Simulation summary

With r²SCAN, we obtain for interstitial Pd in WO3 (P21/c) a distance between Pd and its nearest neighbor O in the +4 charge state of 1.97 Å, a distance between Pd and its nearest neighbor O in the +3 charge state of 2.00 Å, a distance between Pd and its nearest neighbor O in the +2 charge state of 2.01 Å, a distance between Pd and its nearest neighbor O in the +1 charge state of 2.14 Å and a distance between Pd and its nearest neighbor O in the 0 charge state of 2.10 Å.
With HSE, we obtain for a Pd-on-La substitution (Pd_{La}) in rhombohedral perovskite LAO a distance between Pd and its nearest neighbor O in the -2 charge state of 2.32 Å, an off-center displacement of Pd (charge state -2) of 0.38 Å, a distance between Pd and its nearest neighbor O in the -3 charge state of 2.66 Å and an off-center displacement of Pd (charge state -3) of 0.04 Å.
With DD-RSH-CAM, we obtain for a Pd-on-Zn substitution (Pd_{Zn}) in ordered Mg0.5Zn0.5O (Pmc21) (an ordered alloy) a distance between Pd and its nearest neighbor O in the -1 charge state of 2.17 Å and an off-center displacement of Pd (charge state -1) of 0.36 Å.